Formula & Space group & System & Method & Remark & Ordinary R$_H$ (B ∥ a, B → 0, 295 K) [×10⁻¹⁰ m³/C] & low-field ordinary Hall coeff. (295 K, B ∥ c, n-type negative) [×10⁻¹⁰ m³/C] & Direction-averaged ordinary low-field Hall coefficient R$_H$ at 295 K (negative for electrons) [×10⁻¹⁰ m³/C] \\
\hline
ε-TaN & P$\bar{6}$2m & at the r2SCAN equilibrium geometry & r2SCAN + Boltzmann transport with a constant relaxation time & this method missed its lab check on Hall coefficients for a constant mean free path; the mean Hall coefficient's sign depends on the scattering that is assumed & 5.70 & -2.18 & 3.07 \\